Simulation summary

AlN, B–Sc complex (BAl–ScAl), charge +1, spin 1/2, about Cs symmetry, nucleus: Sc with 4 N at 2.03 to 2.12 Å, part of the defect, 3.01 Å from the atom with the most spin by PBEsol on HSE06 geometries → integrated spin magnetization in the atom's Voronoi volume -0.001 electrons